Compound  Symmetry  Theory  V/N [A^3/atom]
Ag4Cl2IBr  Fmm2  hybrid DFT (HSE06)  31
Sn4C2TeSe  P-6m2  DFT (PBEsol)  20